With r2SCAN, we obtain for HgZn2AgMg2 (C2/m, #12) (remark: doubtful: the cell and its end members may not have kept one structure) a ΔH_mix relative to Mg2AgZn3 (R-3m) and Mg2AgHg3 (R-3m) of -3.591 meV/atom.